DFT results

Within r²SCAN, from the elastic constants, potassium lutetium zinc telluride (KLuZnTe3) [Cmcm, orthorhombic] is found to have a polycrystalline P-wave velocity VP of 2.49 km s⁻¹, a S-wave velocity VS of the polycrystalline aggregate of 1.30 km s⁻¹ and a Debye temperature θD calculated from elastic constants of 122 K.

CuSiAsS [R3m, rhombohedral] was studied in r²SCAN+rVV10, where its shear modulus G equals 45 GPa and its elastic modulus (E) equals 116 GPa.

niobium cobalt silicide (Nb4CoSi) [P4/mcc, tetragonal] was studied in PBEsol, where its E_f equals -0.39 eV atom⁻¹.

Within r²SCAN, Ta4CN3 [Pm-3m, cubic] is found to have a shear modulus G of 158 GPa and an elastic modulus (E) of 412 GPa.

Within r²SCAN, the (1 0 2) face of chromium boride (Cr5B3) [I4/mcm, tetragonal] (NSP calculation) is found to have an E_vac − EF of 4.66 eV. Experimentally, Cr5B3 (I4/mcm) has a work function of 2.74 eV (298 K).

a CrB-type LaGa(0 1 0) slab was studied in PBEsol, where its E_vac − EF equals 2.57 eV.

ordered AgInTe1.5S0.5 [C2, monoclinic] was studied in r²SCAN+rVV10, where its lattice thermal conductivity along the a axis at 300 K from the Boltzmann transport equation with r2SCAN equals 0.84 W/m-K, its component of the lattice thermal conductivity tensor along b at 300 K (DFT-r2SCAN, BTE) equals 0.88 W/m-K, its lattice thermal conductivity along [001] at 300 K obtained by solving the BTE with r2SCAN force constants equals 0.75 W/m-K, its mean free path above which phonons carry half of the heat at 300 K (Boltzmann transport, r²SCAN) equals 30.9 nm, its r2SCAN-BTE orientationally averaged lattice thermal conductivity at 300 K in the isotopically pure limit equals 0.80 W/m-K and its 4-phonon to total scattering rate ratio for heat-carrying modes (phonon BTE, r2SCAN, 300 K) equals 29.1 %.

Within HSE06, yttrium zirconium oxide (Y4Zr3O12) [P-1, triclinic] is found to have a calculated band gap Eg of 5.87 eV.

Within HSE06, intrinsic part, bands filled at 300 K, GaSiTe [R-3m, rhombohedral] is found to have a spin Hall conductivity (HSE06) of 3 ħ/e S/cm and a SHC for spin along the spin-current direction (HSE06) of 1 ħ/e S/cm.

a C49-TiSi2(1 5 1) slab was studied in r²SCAN, where its E_vac − EF equals 4.38 eV. Experiment gives TiSi2 (Fddd) a work function of 3.95 eV.

Within r²SCAN+rVV10, the (100) surface of Sb3Se2 [C2/m] is found to have an E_vac − EF of 4.68 eV.

niobium selenide (NbSe5) [Cmcm, orthorhombic] was studied in rev-vdW-DF2, where its average volume per atom equals 24.8 Å³/atom.

Within r²SCANh, Mg2Ge3O8 [C2/m, monoclinic] is found to have a calculated direct band gap of 5.51 eV, a calculated energy gap including spin-orbit interaction of 5.21 eV, a crystallographic density Dx of 4.93 g cm⁻³ and an energy relative to competing phases of 40 meV per atom.

Within r²SCAN+rVV10, barium manganese telluride (Ba2MnTe3) [Pnma, orthorhombic] is found to have a mean free path above which phonons carry half of the heat at 300 K (Boltzmann transport, r²SCAN) of 19.8 nm and a 4-phonon to total scattering rate ratio for heat-carrying modes (phonon BTE, r2SCAN, 300 K) of 8.4 %.

Within r²SCAN+rVV10, zinc tin selenide (Zn2SnSe4) [I-42m, tetragonal] is found to have an average volume per atom of 25.2 Å³/atom.

Cu2ZnSnSeS3 [Cm, monoclinic] was studied in r²SCAN, where its lattice thermal conductivity along the a axis at 300 K from the Boltzmann transport equation with r2SCAN equals 9.03 W/m-K, its component of the lattice thermal conductivity tensor along b at 300 K (DFT-r2SCAN, BTE) equals 7.66 W/m-K, its lattice thermal conductivity along [001] at 300 K obtained by solving the BTE with r2SCAN force constants equals 7.82 W/m-K, its mean free path above which phonons carry half of the heat at 300 K (Boltzmann transport, r²SCAN) equals 208.2 nm, its r2SCAN-BTE orientationally averaged lattice thermal conductivity at 300 K in the isotopically pure limit equals 8.01 W/m-K and its 4-phonon to total scattering rate ratio for heat-carrying modes (phonon BTE, r2SCAN, 300 K) equals 16.0 %.